DFT-LDA predicts that rock-salt MgO with 2 Be for Mg in 16 formula units (one quasi-random cell, (111) film clamped to the lattice of NbN, space group P1, pseudocubic axes a ≤ b ≤ c, single domain at 0 K and fixed strain) (remark: not checked against measurements; r2SCAN+rVV10 misses the rise in permittivity seen in real (Be,Mg)O films) has a permittivity between fields of ±1 MV/cm (normal to the film) of 11.8, a polarization induced by 1 MV/cm (normal to the film) of 0.96 μC/cm² and an energy density stored at 1 MV/cm (normal to the film) of 0.48 J/cm³.